Simulation summary

Q: What does GGA-PBEsol give for Mg$_3$Zr$_4$Al (No. 123)?
A: The calculated band gap is 0.00 eV.

Q: What does HSE give for BaAg$_2$Cl$_8$ (No. 97) (remark: doubtful: it includes the strain energy of another functional's geometry)?
A: The formation energy is -0.89 eV/atom.

Q: What does r²SCAN give for RbLiZnO$_2$ (No. 156) (fixed KLiZnO$_2$ cell)?
A: The calculated smallest direct gap is 2.676 eV.

Q: What does r²SCAN give for B$_7$P$_2$N$_3$Sb$_2$ (No. 160)?
A: The volume is 10.9 Å³/atom.

Task: estimate the GGA-PBEsol result for In$_2$PbICl$_5$ (No. 1).
Answer: static dielectric constant 15.4

Task: estimate the r²SCAN result for ferroelectric LiTaO$_3$.
Answer: lowest optical phonon at the zone centre (negative if imaginary) 144.8 cm⁻¹, mean lattice thermal conductivity at 300 K 6.666 W/(m K), lattice thermal conductivity across the c axis at 300 K 5.828 W/(m K), lattice thermal conductivity along the c axis at 300 K 8.343 W/(m K) and mean lattice thermal conductivity at 300 K with a single isotope of each element 6.679 W/(m K)
When it is measured, the thermal conductivity is 4.4 W/(m K) (trigonal) and the thermal conductivity is 4.4 W/(m K) (298 K).

Task: estimate the HSE result for Au$_4$MnCu (No. 10).
Answer: calculated band gap 0.00 eV

Task: estimate the optPBE-vdW result for CrMo$_2$Fe$_6$Si$_3$ (No. 71) (remark: doubtful: it includes the strain energy of another functional's geometry).
Answer: formation energy -0.14 eV/atom

Task: estimate the r²SCAN result for In$_3$Al$_3$AsN$_4$Sb (No. 8) (remark: doubtful: the cell and its end members may not have kept one structure).
Answer: energy of mixing from In3Al3As5Sb and In3Al3N5Sb in the Cm structure 92.37 meV/atom

Q: What does PET-OMat-S (machine-learned potential) give for α-ZrSi (No. 62)?
A: The formation energy is -0.94 eV/atom.
As measured, it has a formation enthalpy of -37 kcal/mol (FeB type, 298 K).

Task: estimate the GGA-PBEsol result for SrPbHf$_2$S$_5$O (No. 44).
Answer: electron effective mass 0.37 m_e

Q: What does HSE give for Mg$_2$SnHg$_3$Se$_3$Te$_3$ (No. 8)?
A: The formation energy is -0.59 eV/atom.